{"compound": "Sr2MgIrGa2", "space_group": "Ibam", "method": "r2SCAN", "average Bader charge of Sr [e]": 1.26, "average Bader charge of Mg [e]": 1.38, "average Bader charge of Ir [e]": -1.41, "average Bader charge of Ga [e]": -1.24}